Compound	Symmetry	Case	Theory	Remark	Greatest distance moved by any host atom [Å]
triclinic Ba2 Ga1 P1 Sn1	P1̄, no. 2	neutral vacant Ga site (Va(Ga)), 30-atom cell	DFT-r2SCAN	-	1.909
monoclinic As1 Ga6 N3 P2	Pm, no. 6	neutral vacant Ga site (Va(Ga)) (site 4 of 6), 24-atom cell	DFT-r2SCAN	-	0.801
Ba2SrIn	P4mm	neutral C interstitial, 32-atom cell	DFT-r2SCAN	-	0.317
cubic Cr1 Ni3 Te4	P4̄3m, no. 215	neutral B in an interstitial position (Bᵢ), 32-atom cell	DFT-PBEsol	-	0.330
hexagonal Cd3 S2 Se1	P6₃mc, no. 186	neutral F in an interstitial position (Fᵢ), 36-atom cell	DFT-r2SCAN	-	0.246
trigonal hydrogen hexacyanocobaltate(III)	P3̄1m, no. 162	neutral Li in an interstitial position (Liᵢ), 32-atom cell	DFT-r2SCAN	-	0.331
RbAgInCl6	C2	neutral In interstitial, 27-atom cell	DFT-PBEsol	-	4.204
Sc3Pd2Ni	P4/mmm	neutral O interstitial, 24-atom cell	DFT-r2SCAN	-	0.395
monoclinic Pd1 Sb4 Si2 Ti8	C2, no. 5	neutral Si self-interstitial (Siᵢ), 30-atom cell	DFT-r2SCAN	-	0.484
tetragonal Au1 In1 Pd2	P4/mmm, no. 123	neutral H in an interstitial position (Hᵢ), 32-atom cell	DFT-r2SCAN	-	0.073
monoclinic Au3 O6 Tl1	C2/m, no. 12	neutral Tl self-interstitial (Tlᵢ), 30-atom cell	r²SCAN+D3(BJ)	-	0.427
tetragonal Ni1 Ta1	P4/mmm, no. 123	neutral B in an interstitial position (Bᵢ), 32-atom cell	DFT-r2SCAN	-	0.359
SrGa2O4	Ama2	neutral O interstitial, 42-atom cell	DFT-HSE06	-	0.281
hexagonal In3 Ir2 Mg3 Rh1	P6̄2m, no. 189	neutral B in an interstitial position (Bᵢ), 27-atom cell	DFT-r2SCAN	-	0.338
monoclinic Cd1 Mg3 O7 Zn3	Cm, no. 8	neutral O self-interstitial (Oᵢ), 28-atom cell	DFT-r2SCAN	-	0.795
monoclinic strontium iron niobate	P2₁/c, no. 14	neutral vacant O site (Va(O)) (site 3 of 3), 40-atom cell	DFT-r2SCAN	not the ground state	0.241